First-principles data

## Ge1 N4 Sn2 [Pm, #6]
DFT-PBEsol results
volume: 14.8 Å³ per atom

## Sb1 Sc1 Se2 Te1 [R3m, #160], 2D sheet, 1-layer slab
hybrid DFT (HSE06) results
calculated smallest direct gap: 0.960 eV